Calculated properties

amorphous InGaZnO4, O atom (bonded to 2 In, 1 Ga and 1 Zn; 3.87 Å from the defect) at an O vacancy holding one H (charge -1; as H on metal; the missing O was bonded to 2 Ga and 2 Zn; nearest metals Zn at 2.0 Å, Ga at 2.0 Å, Zn at 2.0 Å, Ga at 2.4 Å and Zn at 3.3 Å)
functional: HSE06 on r²SCAN geometries
remark: such values missed their lab check; a learned potential made the glass; metals trap two of the electrons, and in HSE06 such forms are almost never as stable as charge +1
nuclear quadrupole coupling constant C_Q of ¹⁷O: -3.16 MHz